Simulation summary

fcc Al (111)/orthorhombic RuSb2 (101) stack, fit 2 by r2SCAN+rVV10 → shortest interfacial contact distance 2.48 Å, interface dipole barrier -0.692 eV
orthorhombic BaSiO3 (001)/tetragonal SnO2 (100) heterojunction, fit 2 by r2SCAN+rVV10 with HSE06 band edges → hole barrier from the film into the substrate -0.630 eV, electron barrier from the substrate into the film 2.98 eV
Fm-3m Pt(110) on P-4m2 AlInAs2(112) [zincblende (110)], fit 3 by r2SCAN+rVV10 → shortest interfacial contact distance 2.35 Å, interface dipole barrier 0.885 eV
hexagonal Cr2AlC (0001)/L12 CuAu3 (111) stack by r2SCAN+rVV10 → work per unit area to separate the interface into two free surfaces 4.07 J/m^2, shortest interfacial contact distance 2.70 Å, Φ(film) − Φ(substrate) -0.449 eV
monoclinic Ba2ZnO3 (001)/monoclinic Ga2O3 (100) heterojunction by r2SCAN+rVV10 with HSE06 band edges → hole barrier from the film into the substrate 1.11 eV, electron barrier from the substrate into the film 1.41 eV
orthorhombic Zr3AlN (010)/fcc Cu (111) stack, fit 2 by r2SCAN+rVV10 → work per unit area to separate the interface into two free surfaces 3.61 J/m^2, shortest interfacial contact distance 2.51 Å, Φ(film) − Φ(substrate) -0.974 eV
cubic Si (100)/spinel MgIn2S4 (100) stack by r2SCAN+rVV10 → work per unit area to separate the interface into two free surfaces 1.59 J/m^2, shortest interfacial contact distance 2.16 Å, interface dipole barrier -0.318 eV
body-centered tetragonal In (101)/CaCu5-type ThIr5 (0001) stack by r2SCAN+rVV10 → work per unit area to separate the interface into two free surfaces 3.68 J/m^2, shortest interfacial contact distance 2.70 Å, Φ(film) − Φ(substrate) -1.49 eV